DFT results

Task: estimate the r²SCAN result for an In atom (neighbours O at 2.03, 2.05, 2.21, 2.25 and 2.31 Å; nearest metal Ga at 2.88 Å; 2.4 Å from the defect) at an O vacancy (charge +2; the missing O was bonded to 2 In and 2 Zn; nearest metals In at 2.2 Å, In at 2.4 Å, Zn at 2.7 Å, Zn at 2.9 Å and Zn at 3.1 Å) in amorphous InGaZnO4 (cooled at 270 K/ps) (remark: not checked against measurements; a learned potential made the glass; without the cell's charged background, about 0.2 eV higher per unit of positive charge; with the core hole its sign may differ).
Answer: In 1s BE shift (initial state only) vs. mean In BE of the defect-free film 0.69 eV and In 1s binding energy shift without final-state effects, relative to the same atom in the absence of the defect 0.66 eV